Computed values

compound  symmetry  method  result
TaNb3Mo3Pt  Pmmm  MACE-MPA-0 (machine-learned potential)  volume 16.9 Å³ per atom
tetragonal Ag2AuTlTiTe4  #111  HSE06  density 6.407 g/cm³; mean distance to the nearest neighbour 2.756 Å; lattice constant a 6.864 Å; lattice constant c 6.466 Å; mean distance from the Te site to its 4 nearest neighbours 2.778 Å